[CCSD(T)//ωB97X-D3(BJ)] the gas-phase dissociative electron attachment e⁻ + SiMe3F → SiMe2F + CH3⁻ (remark: not checked against measurements): reaction threshold energy from thermochemistry at 0 K = 4.00 eV
[ωB97M-V//ωB97X-D3(BJ)] the gas-phase dissociative electron attachment e⁻ + Zr(NMe2)(OH)3 → Zr(OH)3⁻ + NMe2 (remark: not checked against measurements): reaction threshold energy from thermochemistry at 0 K = 3.42 eV
[PBE0-D3(BJ)//ωB97X-D3(BJ)] gas-phase dissociative electron attachment e⁻ + FeCp(SiH3)(CO)2 → FeCp(CO)2 + SiH3⁻ (remark: not checked against measurements; the double hybrid and the other functionals disagree): reaction threshold energy from thermochemistry at 0 K = 1.09 eV
[PBE0-D3(BJ)//ωB97X-D3(BJ)] gas-phase dissociative electron attachment e⁻ + acnac → CH3C(O)CHC(CH3)NCH2 + H⁻, parent molecule: the neutral radical of the 4-methylamino-3-penten-2-onato ligand (remark: not checked against measurements): reaction threshold energy from thermochemistry at 0 K = 1.44 eV
[r2SCAN-D4//ωB97X-D3(BJ)] gas-phase electron-impact dissociative ionization ZrClBr + e⁻ → Cl⁺ + ZrBr + 2e⁻ (remark: not checked against measurements; a ground state's spin is unsure): reaction threshold energy from thermochemistry at 0 K = 18.30 eV
[ωB97M-V//ωB97X-D3(BJ)] gas-phase dissociative electron attachment e⁻ + In(OiPr)3 → In(OiPr)2 + OiPr⁻ (remark: not checked against measurements): reaction threshold energy from thermochemistry at 0 K = 1.40 eV
[ωB97M-V//ωB97X-D3(BJ)] gas-phase dissociative ionization e⁻ + MoMe(CO)2 → MoMe(CO)⁺ + CO + 2 e⁻ (remark: not checked against measurements): reaction threshold energy from thermochemistry at 0 K = 8.25 eV
[PBE0-D3(BJ)//ωB97X-D3(BJ)] O⁻ + RuO2F2⁺ ion-pair channel of gas-phase RuO3F2 under electron impact (remark: not checked against measurements): reaction threshold energy from thermochemistry at 0 K = 11.33 eV